Calculated properties

## Be$_2$SnSiP$_4$ (100) surface [I$\bar{4}$], 7.8 Å slab
DFT-LDA results
electron work function: 4.95 eV

## Ti-Ta compound TiTa$_5$ [P2$_1$/m], (010) facet, 9.2 Å slab
r²SCAN results
electron work function: 4.86 eV

## LaPtGeSi (010) surface [P2$_1$/m], 13.0 Å slab
GGA-PBEsol results
electron work function: 3.94 eV

## Ta-W-Mo compound TaW$_2$Mo [P4mm], (110) facet, 6.7 Å slab
r2SCAN+D3(BJ)-ATM results
electron work function: 4.79 eV

## LaYBiTe (lanthanum yttrium bismuth telluride) [R3m], (11$\bar{2}$0) facet, 4.5 Å slab
r2SCAN+SOC results
electron work function: 3.04 eV

## Zr-Rh-In compound ZrRh$_5$In$_4$ [P4/mmm], (110) facet, 6.9 Å slab
HSE results
electron work function: 4.59 eV

## TaCo6Si6 [P6/mmm], (10-11) surface, 10.9 Å film
r2SCAN+rVV10 results
electron work function: 5.11 eV

## Zr2Ge, (101) film, about 10 Å thick, with Fe for the outermost Ge
DFT-LDA results
electron work function: 3.92 eV

## UCoP$_2$ (uranium cobalt phosphide) [P4/nmm], (100) facet, 7.3 Å slab
SCAN+rVV10 results
remark: doubtful
electron work function: 4.07 eV

## Mg4Pd2GaAl [P-6m2], (11-20) surface, 8.8 Å film
BEEF-vdW results
electron work function: 4.32 eV

## Co2Pd3Ni4 [C2/m], (110) surface, 10.2 Å film
HSE12 results
electron work function: 4.27 eV

## MgLa$_2$NbO$_6$ (magnesium lanthanum niobium oxide) [R$\bar{3}$], (11$\bar{2}$0) facet, 8.6 Å slab
r2SCAN+rVV10 results
electron work function: 3.38 eV

## Cd$_4$HgO$_5$ (cadmium mercury oxide) [C2/m], (100) facet, 9.6 Å slab
r2SCAN+D3(BJ) results
electron work function: 4.98 eV

## Hf$_4$S$_7$Se, neutral vacancy on the sulfur sublattice (site 4 of 7) in a sheet, 36 atoms/cell
GGA-PBEsol results
remark: doubtful
electron work function: 4.95 eV

## Pd$_2$AgSb (palladium silver antimonide) [Fm$\bar{3}$m], (110) facet, 9.1 Å slab
mBEEF results
electron work function: 4.67 eV

## CuAl$_2$Se$_4$ (copper aluminum selenide) [I$\bar{4}$2m], (101) facet, 9.5 Å slab
GGA-PBEsol results
electron work function: 5.76 eV

## Mg2Au4AgAl [R-3m], (11-20) surface, 11.4 Å film
r²SCAN results
electron work function: 4.39 eV

## Nb$_2$CSSe, neutral vacancy on the selenium sublattice in a sheet, 35 atoms/cell
HSE results
remark: doubtful
electron work function: 5.22 eV

## Sc$_2$SnN (scandium tin nitride) [P6$_3$/mmc], (11$\bar{2}$0) facet, 4.9 Å slab
GGA-PBEsol results
electron work function: 2.95 eV

## ScRhAu2 [I-4m2], (100) surface, 4.0 Å film
r²SCAN results
electron work function: 4.27 eV

## Ta-W-Mo compound Ta$_6$WMo$_5$ [Immm], (001) facet, 13.5 Å slab
HSE results
electron work function: 4.72 eV

## Ta-Nb compound Ta$_{11}$Nb [Cmmm], (010) facet, 7.0 Å slab
HSE results
electron work function: 4.96 eV

## Ti-Ag-Al compound TiAgAl$_2$ [P4mm], (110) facet, 8.4 Å slab
HSE results
electron work function: 4.05 eV

## MgZr$_3$Pt$_2$PdAl$_2$ (010) surface [Amm2], 12.4 Å slab
r²SCAN results
electron work function: 3.88 eV

## La-Y-Au compound La$_3$Y$_2$Au$_3$, film with its surfaces parallel to the (001) planes, approximately 11 Å thick, indexed in the unit cell of the ordered structure
DFT-LDA results
electron work function: 3.05 eV

## Ta5Mo [Cmmm], (010) surface, 6.9 Å film
r2SCAN+rVV10+SOC results
electron work function: 4.97 eV

## Mg-Y-Pd-Au compound MgYPdAu [F$\bar{4}$3m], (110) facet, 7.2 Å slab
HSE results
electron work function: 3.37 eV

## Ca2Mg3Ir [P63/mmc], (10-10) surface, 15.3 Å film
HSE results
electron work function: 2.91 eV

## Mo$_3$N$_2$ (molybdenum nitride) [R$\bar{3}$c], (10$\bar{1}$1) facet, 4.2 Å slab
r²SCAN results
electron work function: 3.76 eV

## Pt-Ag compound PtAg$_3$ [I4/mmm], (100) facet, 8.1 Å slab
r²SCAN results
electron work function: 4.61 eV

## Ti5VGa6 [Immm], (001) surface, 5.8 Å film
BEEF-vdW results
electron work function: 4.22 eV

## Zr-Au-In compound ZrAuIn [P$\bar{6}$2m], (10$\bar{1}$0) facet, 18.7 Å slab
r2SCAN+SOC results
electron work function: 4.03 eV